First-principles data

Calculations on the (210) surface plane of double perovskite NaBa<sub>2</sub>OsO<sub>6</sub> with DFT (r2SCAN) yield a specific surface energy of 0.9 J m⁻². With DFT (r2SCAN), we obtain for the (210) surface plane of calcium tantalum oxide CaTaO<sub>3</sub> (Pnma, orthorhombic) a specific surface energy of 1.1 J m⁻². Calculations on the (231) surface plane of TaNb<sub>11</sub>Si<sub>11</sub>B (Imm2, orthorhombic) with DFT (r2SCAN) yield a specific surface energy of 1.5 J m⁻². With DFT (r2SCAN), we obtain for the (10-12) surface plane of aluminum zirconium nitride AlZr<sub>4</sub>N<sub>3</sub> (P6<sub>3</sub>/mmc, hexagonal) a specific surface energy of 2.0 J m⁻². Experimentally, Ta (bcc, Im-3m) has a mean surface energy of 2.8 J/m². With DFT (r2SCAN), we obtain for the (210) surface plane of tetragonal Ta (P4<sub>2</sub>/mnm, tetragonal) a specific surface energy of 2.9 J m⁻². With DFT (r2SCAN), we obtain for the (110) surface plane of Cu<sub>2</sub>ZnGeO<sub>4</sub> (I-42d, tetragonal) (remark: may be polar) a specific surface energy of 0.9 J m⁻². Calculations on the (01-12) surface of Mg5TeSe3S (R3m) with r2SCAN+rVV10 yield a specific surface energy of 0.7 J m⁻². With DFT (r2SCAN), we obtain for the (001) surface plane of barium scandium germanide BaScGe (P4/nmm, tetragonal) a specific surface energy of 0.3 J m⁻². Calculations on the (0001) surface plane of scandium tantalum mercury carbide Sc<sub>2</sub>Ta<sub>3</sub>Hg<sub>2</sub>C<sub>4</sub> (P6<sub>3</sub>/mmc, hexagonal) with DFT (r2SCAN) yield a specific surface energy of 0.9 J m⁻². Calculations on the (010) surface plane of ZrGeSi (Cmcm, orthorhombic) with DFT (r2SCAN) yield a specific surface energy of 1.3 J m⁻². With DFT (r2SCAN), we obtain for the (001) surface plane of RbNi<sub>12</sub>CuZn<sub>9</sub>Sb<sub>2</sub> (P4/mmm, tetragonal) (spin-unpolarized) a specific surface energy of 0.3 J m⁻². With DFT (r2SCAN), we obtain for the (10-17) surface of Ba2AgP (R-3m) a specific surface energy of 0.4 J m⁻². With DFT (r2SCAN), we obtain for the (001) surface of Pd5Au4Sn (P-4m2) a specific surface energy of 1.3 J m⁻². With DFT (r2SCAN), we obtain for the (103) surface plane of BaLaPd<sub>4</sub>Ge<sub>2</sub>Si<sub>2</sub> (P4/mmm, tetragonal) a specific surface energy of 0.9 J m⁻². Calculations on the (110) surface plane of SnSi<sub>2</sub>O<sub>6</sub> (C2/c, monoclinic) with DFT (r2SCAN) yield a specific surface energy of 1.1 J m⁻². With DFT (r2SCAN), we obtain for the (0001) surface plane of Sn<sub>9</sub>As<sub>6</sub>OS<sub>2</sub> (P31m, trigonal) a specific surface energy of 0.1 J m⁻². With DFT (r2SCAN), we obtain for the (010) surface plane of lanthanum nickel oxide La<sub>4</sub>Ni<sub>3</sub>O<sub>10</sub> (Cmce, orthorhombic) a specific surface energy of 1.0 J m⁻². With DFT (r2SCAN), we obtain for the (113) surface plane of ordered Hf<sub>0.5</sub>Ti<sub>0.5</sub>Si<sub>2</sub> (Amm2, orthorhombic) a specific surface energy of 1.6 J m⁻². Calculations on the (101) surface plane of niobium nitride Nb<sub>2</sub>N<sub>3</sub> (Pnma, orthorhombic) with DFT (r2SCAN) yield a specific surface energy of 1.7 J m⁻². With DFT (r2SCAN), we obtain for the (111) surface of SrZn11 (I41/amd) a specific surface energy of 1.2 J m⁻². Calculations on the (10-2) surface of Sb3AsS4Br3Cl (P1) with r2SCAN+rVV10 yield a specific surface energy of 0.2 J m⁻². With DFT (r2SCAN), we obtain for the (211) surface of CaTh2Ge2 (P4/mbm) a specific surface energy of 1.2 J m⁻². Calculations on the (0001) surface plane of nickel telluride NiTe<sub>3</sub> (P-3m1, trigonal) (spin-unpolarized) with r2SCAN+rVV10 yield a specific surface energy of 0.3 J m⁻². With DFT (r2SCAN), we obtain for the (100) surface plane of hafnium tin oxide Hf<sub>3</sub>Sn<sub>2</sub>O<sub>8</sub> (P2<sub>1</sub>/c, monoclinic) a specific surface energy of 0.1 J m⁻².